r²SCAN gives a neutral Sb-site vacancy (4-fold site) in Sr2Ir4GeSb3 (P-4m2) (30 atoms/cell) a mean outward shift of the defect site's first shell of neighbours of -0.777 Å and a largest shift of a host atom of 0.779 Å.